Fe₃YSi₂ (P6₃/mmc, no. 194), (0001) surface | r2SCAN | specific surface energy 1.80 J m⁻²
GaFeTiLi (F4̄3m, no. 216), double counting: fixed, bands: r2scan, kelvin: 600 | r²SCAN+DMFT at 600 K with a fixed double counting, paramagnetic | paramagnetic DMFT band gap 0.0 eV | largest persistent on-site moment along one axis in the paramagnetic DMFT solution 1.12 μ_B | largest instantaneous local magnetic moment along one axis from DMFT 1.95 μ_B
Ga₃Ge₂ (I4/mmm, no. 139) | r2SCAN | formation energy from the elements 0.23 eV atom⁻¹
TiNi₂BiO₆ (R3̄, no. 148) | r²SCAN+U+rVV10 (remark: the magnetic order is undecided) | largest site-resolved magnetic moment 1.70 μ_B | magnetization 0.00 T | energy change from FM to the most stable non-FM ordering -14 meV per magnetic atom